[rev-vdW-DF2] RhCl_ad → Rh_ad + Cl_ad on RhAl (110) (Al/Rh termination): d(Rh–Cl) at the transition state for the bond being cleaved = 2.81 angstrom, magnitude of the imaginary vibrational wavenumber at the saddle point, slab kept rigid = 75 cm^-1, total net Bader charge of the adsorbed species in the TS geometry = -1.46 e, change in forward activation energy on including zero-point energy = -0.01 eV
[rev-vdW-DF2] Langmuir–Hinshelwood step RhCl(CO)2* + B* → Rh(CO)2* + BCl* on the (111) surface of Rh precovered with 23.8 B per nm², in-plane cell area 1.01 nm² (remark: the layer has a lower arrangement that the search missed; the barrier may be too high, as the path starts above the reactants' lowest state; the surface itself rearranges; the layer rearranges into a lower form than its reference): d(Rh–Cl) at the transition state for the bond being cleaved = 2.56 angstrom, Cl–B distance in the transition state, forming bond = 2.54 angstrom, magnitude of the imaginary vibrational wavenumber at the saddle point, slab kept rigid = 120 cm^-1, total net Bader charge of the adsorbed species in the TS geometry = -0.09 e, change in forward activation energy on including zero-point energy = -0.01 eV
[rev-vdW-DF2] RhCl(PF3)2(a) + H(a) → Rh(PF3)2(a) + HCl(a) step at the silicon-terminated (011) plane of the MnP-type phase of RhSi (indexed with b < a < c): d(Rh–Cl) at the transition state for the bond being cleaved = 2.92 angstrom, Cl–H distance in the transition state, forming bond = 1.45 angstrom, magnitude of the imaginary vibrational wavenumber at the saddle point, slab kept rigid = 144 cm^-1, total net Bader charge of the adsorbed species in the TS geometry = -0.48 e, change in forward activation energy on including zero-point energy = -0.09 eV